When NaLi3TiSe4 (space group P-43m) is calculated with HSEsol, the volume per atom is 25.4 Å³ per atom.